Calculated properties

iron palladium (P6_3/mmc) was studied in MACE-MPA-0 (machine-learned potential), where its bulk elastic modulus equals 165 GPa.
Cd4Hg2SeTe5 (P3m1) was studied in Stillinger-Weber (force field), where its bulk elastic modulus equals 44 GPa.
Within PET-OMat-S (machine-learned potential), TiSn3S8 (R-3m) is found to have a bulk elastic modulus of 38 GPa.
Within PET-OMat-S (machine-learned potential), CoNi4Si10 (I4/m) is found to have a bulk elastic modulus of 144 GPa.
Within DFT (LDA), L12 ScPd3 (Pm-3m) is found to have a bulk elastic modulus of 189 GPa.
La3ScO6 (Cm) was studied in MACE-MPA-0 (machine-learned potential), where its bulk elastic modulus equals 108 GPa.
SnCSi (Cm) was studied in PET-OMat-S (machine-learned potential), where its bulk elastic modulus equals 102 GPa.
Within DFT-PBEsol, beta-tungsten carbide is found to have a bulk elastic modulus of 392 GPa. In experiments on WC (hexagonal, P-6m2), the bulk modulus is 439 GPa.
CaZnO2 (R-3m) was studied in rigid-ion Morse (force field), where its bulk elastic modulus equals 142 GPa.
HfWO4 (Pc) was studied in MACE-MPA-0 (machine-learned potential), where its bulk elastic modulus equals 186 GPa.
Y2ScInN4 (R3m) was studied in MACE-MPA-0+D3(BJ) (machine-learned potential), where its bulk elastic modulus equals 173 GPa.
rock-salt yttrium monosulfide (Fm-3m) was studied in optB88-vdW, where its bulk elastic modulus equals 96 GPa. Experiment gives YS (Fm-3m) a bulk modulus of 93 GPa.